DFT results

Task: estimate the r2SCAN on r2SCAN+rVV10 geometries result for a surface Al atom (bonded to 5 O, and to S of the adsorbate; 1.6 Å below the adsorbate-free surface's top heavy atom) beside reacted H2S (split into SH (on Al) and H (on O)) on Al2O3(1-102) (α phase, hydroxylated, terminal OH: 4.1 nm⁻², bridging OH: 4.1 nm⁻²) (θ = 0.82 nm⁻²) (remark: other products may be lower).
Answer: Bader charge of Al (ground state) 2.48 e and Bader charge of Al (with the core hole, counting its charge) 2.77 e

Task: estimate the r2SCAN on r2SCAN+rVV10 geometries result for a surface Al atom (bonded to 3 N, and to C of the adsorbate; 0.1 Å above the adsorbate-free surface's top heavy atom) beside reacted AlEt3 (split into C4H10Al (on Al and N) and C2H5 (on Al)) on pristine AlN(10-10) (θ = 1.08 nm⁻²) (remark: other products may be lower).
Answer: Bader charge of Al (ground state) 2.36 e and Bader charge of Al (with the core hole, counting its charge) 2.53 e

Task: estimate the r2SCAN result for an Al atom (bonded to 3 O at 1.84 to 1.87 Å; 1.6 Å from the defect's centre; 3.6 Å into the amorphous Al2O3 from the electrode's outer plane) at an O vacancy (2.2 Å into the amorphous Al2O3 from the electrode's outer plane) in a stack of TiN(001)–amorphous Al2O3–TiN(001) junction (remark: one small model of the interface; the stack has a lower, rebuilt form).
Answer: Bader charge of Al (ground state) 1.49 e and gain of electrons on the atom with a core hole (in the bands within about 1 eV of the Fermi level) 0.05

Task: estimate the r2SCAN result for Al3Ta in #139 (Strukturbericht D0_22).
Answer: Bader charge of Al (on the site beside 8 Al and 4 Ta) 0.45 e

Task: estimate the r2SCAN on r2SCAN+rVV10 geometries result for a surface Al atom (bonded to 8 Al, and to Cl of the adsorbate; 0.1 Å above the adsorbate-free surface's top heavy atom) beside reacted ClF3 (split into Cl (on Al) and 3 × F (on Al)) on clean Al(111) surface (θ = 0.91 nm⁻²) (remark: other products may be lower).
Answer: Bader charge of Al (ground state) 0.39 e and Bader charge of Al (with the core hole, counting its charge) -0.84 e